compound, case, functional, remark, result
(111) face of silicon capped with hydrogen atoms, "reaction SiH4(g) + H* → SiH3* + H2(g) (exchange with a surface group; the molecule's Si atom gives one of its own H atoms to the leaving group, and takes the surface's) at a surface Si atom, 1.15 nm² simulation cell", RPBE//r²SCAN+rVV10, not checked against measurements, "transition-state energy relative to the adsorbed state 2.27 eV; TS energy vs. separated reactants 2.36 eV; reverse activation energy from the adsorbed products 2.31 eV; ΔE‡_overall, largest rise from any state to a subsequent one, desorption step included 2.36 eV"
clean 2×1-reconstructed Si(001) surface with one Ge impurity just beneath the reaction site, "reaction GeH4(g) → GeH3* + H* (dissociative adsorption) at the two atoms of one dimer (bare Si and bare Si), 2.36 nm² simulation cell", HSE06-D3(BJ)//r²SCAN+rVV10, r2SCAN+rVV10 missed its lab check on barriers, "transition-state energy relative to the adsorbed state 0.33 eV; TS energy vs. separated reactants -0.22 eV; reverse barrier height E_b,rev 2.25 eV"
"methyl-terminated amorphous SiO2 with residual OH (2.8 Si-CH3 and 1.4 OH per nm²), a model of SiOCH", "reaction O-H* + Ru(C6H6)(chd) → O-Ru(C6H6)(chd·H)* (Ru(C6H6)(chd) = (benzene)(1,3-cyclohexadiene)ruthenium), 1.45 nm² periodic slab model", rev-vdW-DF2//r²SCAN+rVV10, r2SCAN+rVV10 missed its lab check on barriers; a lower path may exist; one patch of a glass that a learned potential made; the slab may have a lower form, ΔE‡ (from the adsorbed state) 0.99 eV; apparent activation energy relative to the separated reactants 0.29 eV
"β-Si3N4(0001) (Cl: 6.0 nm⁻², NH: 6.0 nm⁻²)", "etch step (*N)2(*NH)SiCl + H2O(g) → (*N)2(*NH)Si(OH) + HCl(g) (H2O replacing Cl), lateral cell size: 1.50 nm²", r²SCAN+rVV10, this method missed its lab check on barriers, "intrinsic activation barrier (referenced to the adsorbed reactants) 1.30 eV; E_TS (relative to separated reactants) 1.13 eV; reverse activation energy relative to the adsorbed products 1.67 eV; ΔE_overall (maximum of later-state minus earlier-state energy, incl. desorption) 1.30 eV"
"Ge(100)-(2×1), with one H on each dimer atom", "etch step (*Ge)2(*GeH)GeH + H2O(g) + H2O(g) → (*Ge)(*GeH)GeH(OH) + *GeH + H2O(g) (H2O breaking the Ge-Ge back bond, with a second H2O as the proton's relay), 1.28 nm² cell", HSE06-D3(BJ)//r²SCAN+rVV10, r2SCAN+rVV10 missed its lab check on barriers, "intrinsic activation barrier (referenced to the adsorbed reactants) 2.07 eV; E_TS (relative to separated reactants) 1.47 eV; reverse activation energy relative to the adsorbed products 1.00 eV; ΔE_overall (maximum of later-state minus earlier-state energy, incl. desorption) 2.07 eV"